DFT results

Li3Cu13 [Amm2] by DFT (r2SCAN) -> relative mass increase Δm/m0 for the first S uptake step 5.7 %
dicobalt carbide (Co2C) [Pnnm] by DFT (r2SCAN) -> relative mass increase Δm/m0 for the first S uptake step 49.4 %